First-principles data

At the DFT (PBEsol) level, PdPtSi₂ in Pmc2₁ (+4.5% shear deformation between [010] and [100]) shows a density of states within about 0.2 eV of the Fermi level of 0.250 states/eV per atom, an energy relative to the unstrained cell of 8.097 meV/atom and a shear stress of 3.910 GPa.

At the DFT (PBE) level, Nb₂TiCN₂ in I4mm (+1.6% uniaxial strain parallel to [001]) shows a density of states within about 0.2 eV of the Fermi level of 0.406 states/eV per atom, an energy relative to the unstrained cell of 4.178 meV/atom and a uniaxial stress, positive in tension of 7.500 GPa.

At the r2SCAN meta-GGA level, Bi₂In₃Ag₃ in Pm ((001) in-plane biaxial strain of +1%) shows a density of states within about 0.2 eV of the Fermi level of 0.375 states/eV per atom, an energy relative to the unstrained cell of 0.390 meV/atom and a mean in-plane stress, positive in tension of 0.178 GPa.

According to DFT (PBEsol), SnMgH₃ in Cmcm (at a pressure of 4 GPa) has a density of states within about 0.2 eV of the Fermi level of 0.167 states/eV per atom.

According to DFT (PBE), bcc niobium metal has a density of states within about 0.2 eV of the Fermi level of 1.530 states/eV per atom and a mean Fermi velocity of 5.532 10⁵ m/s.

According to DFT (PBE), TiTaAl2 in Pmmm has a density of states within about 0.2 eV of the Fermi level of 0.611 states/eV per atom and a mean Fermi velocity of 4.224 10⁵ m/s.

According to RPBE, CsCl-type LuHg in Pm-3m has a density of states within about 0.2 eV of the Fermi level of 0.669 states/eV per atom and a mean Fermi velocity of 5.556 10⁵ m/s.

At the DFT (PBEsol) level, rock-salt TiN in Fm-3m (+2% biaxial strain in the (110) plane, other dimensions held) shows a density of states within about 0.2 eV of the Fermi level of 0.427 states/eV per atom, a mean Fermi velocity of 6.966 10⁵ m/s, an energy relative to the unstrained cell of 15.74 meV/atom and a mean in-plane stress, positive in tension of 13.22 GPa.

According to rVV10, Pb₄GeSn₃ in P2 has a density of states within about 0.2 eV of the Fermi level of 0.243 states/eV per atom.

According to DFT (PBE), Ti3VO6 in Pm (+2% uniaxial strain along [010]) has a density of states within about 0.2 eV of the Fermi level of 0.399 states/eV per atom, a spin polarisation near the Fermi level of -5.37 % and a largest spin moment on one atom of 0.412 μB.

According to DFT (PBE), WMo3N4 in P-6m2 (-3% biaxial strain in the (0001) plane) has a density of states within about 0.2 eV of the Fermi level of 0.343 states/eV per atom, an energy relative to the unstrained cell of 43.81 meV/atom and a mean in-plane stress, positive in tension of -24.46 GPa.

At the LAK level, Co₂SiGe in Pmc2₁ (-1.6% uniaxial strain parallel to [100]) shows a density of states within about 0.2 eV of the Fermi level of 0.573 states/eV per atom.

According to TPSS, Cd in I4/mmm has a density of states within about 0.2 eV of the Fermi level of 0.296 states/eV per atom and a mean Fermi velocity of 14.65 10⁵ m/s.

At the r2SCAN meta-GGA level, NiCoRuSi₆ in I4mm shows a density of states within about 0.2 eV of the Fermi level of 0.299 states/eV per atom.

According to DFT (PBEsol), rock-salt nickel(II) oxide ((110) in-plane biaxial strain of -0.8%) (remark: not the ground state) has a density of states within about 0.2 eV of the Fermi level of 0.748 states/eV per atom, a mean Fermi velocity of 3.099 10⁵ m/s, a spin polarisation near the Fermi level of -8.26 % and a largest spin moment on one atom of 1.306 μB. Experimentally, unstrained NiO (rock salt, Fm-3m) has an ordered moment of 2 μB (for Ni).

At the WC level, TiLaO₂Se in P4/mmm shows a density of states within about 0.2 eV of the Fermi level of 0.393 states/eV per atom.

At the DFT (PBEsol) level, TaSiCSn in Pmm2 shows a density of states within about 0.2 eV of the Fermi level of 0.555 states/eV per atom and a mean Fermi velocity of 3.747 10⁵ m/s.

At the MS2 level, Hf4NbC5 in I4/mmm shows a density of states within about 0.2 eV of the Fermi level of 0.197 states/eV per atom.

According to DFT (PBEsol), NiPtFeMn in Pmmm ((010) in-plane biaxial strain of +1.6%) has a density of states within about 0.2 eV of the Fermi level of 1.079 states/eV per atom, a mean Fermi velocity of 2.926 10⁵ m/s, a spin polarisation near the Fermi level of -43.02 % and a largest spin moment on one atom of 3.312 μB.

According to optB86b-vdW, Ni₂CoFe in Pmm2 has a density of states within about 0.2 eV of the Fermi level of 0.761 states/eV per atom, a spin polarisation near the Fermi level of -59.28 % and a largest spin moment on one atom of 2.773 μB.

At the DFT-LDA level, Ti₃Zr₂N₅ in R3̄m shows a density of states within about 0.2 eV of the Fermi level of 0.380 states/eV per atom.

According to DFT-LDA, VTi in I4₁/amd has a density of states within about 0.2 eV of the Fermi level of 1.976 states/eV per atom.

At the DFT (PBE) level, Ta₂NbV₂C₅ in Immm shows a density of states within about 0.2 eV of the Fermi level of 0.463 states/eV per atom.

According to DFT (PBEsol), L10 AgAu in P4/mmm (+2% uniaxial strain along [100]) has a density of states within about 0.2 eV of the Fermi level of 0.282 states/eV per atom, a mean Fermi velocity of 12.56 10⁵ m/s, an energy relative to the unstrained cell of 1.102 meV/atom and a uniaxial stress, positive in tension of 1.148 GPa.

According to DFT-LDA, SnNi₂Sc₂ in P4/mbm (+0.75% uniaxial strain parallel to [001]) has a density of states within about 0.2 eV of the Fermi level of 0.694 states/eV per atom.

At the r2SCAN meta-GGA level, NbP (niobium phosphide) in P6̄m2 shows a density of states within about 0.2 eV of the Fermi level of 0.208 states/eV per atom and a mean Fermi velocity of 3.539 10⁵ m/s.

At the DFT (PBEsol) level, VNb₂N₃ in P6̄m2 shows a density of states within about 0.2 eV of the Fermi level of 0.149 states/eV per atom.

At the LAK level, Ba₂FeNbO₆ (BFN) in P4/mmm ((110) in-plane biaxial strain of -0.8%) shows a density of states within about 0.2 eV of the Fermi level of 0.091 states/eV per atom, a spin polarisation near the Fermi level of -29.05 % and a largest spin moment on one atom of 4.090 μB.

At the DFT (PBE) level, Ni₂CoRu in F4̄3m (remark: doubtful) shows a density of states within about 0.2 eV of the Fermi level of 1.344 states/eV per atom and a spin polarisation near the Fermi level of -28.14 %.

At the DFT (PBEsol) level, WMoCo3Ru3 in P-6m2 (at 20 GPa) shows a density of states within about 0.2 eV of the Fermi level of 0.741 states/eV per atom.

At the r2SCAN meta-GGA level, BiInAg in Imm2 (+2% uniaxial strain parallel to [010]) shows a density of states within about 0.2 eV of the Fermi level of 0.394 states/eV per atom, a mean Fermi velocity of 10.30 10⁵ m/s and a uniaxial stress, positive in tension of 0.646 GPa.

According to DFT (PBEsol), HfTiCrN₃ in Imm2 has a density of states within about 0.2 eV of the Fermi level of 0.349 states/eV per atom, a spin polarisation near the Fermi level of -17.91 % and a largest spin moment on one atom of 1.935 μB.